Calculated properties

[r²SCAN+U] orthorhombic Cu1 F7 Sb1 (space group Imma, No. 74): atomic volume = 15.7 Å3/atom
[r²SCAN] SmPdCd (space group P-62m): atomic volume = 22.2 Å3/atom
[r²SCAN] orthorhombic Au4 Sn4 Y3 (space group Immm, No. 71): atomic volume = 23.1 Å3/atom
[r²SCAN] hexagonal C2 Nb4 Sn1 Zn1 (space group P6̄m2, No. 187): atomic volume = 15.2 Å3/atom